Ti3Ru6AlSi2 [Immm]
functional: r²SCAN
shear modulus of elasticity: 126 GPa
modulus of elasticity: 323 GPa